{"compound": "CoTeI", "space_group": "Pmmn", "system": "at 3 GPa", "method": "r2SCAN+rVV10", "calculated bandgap [eV]": 0.00}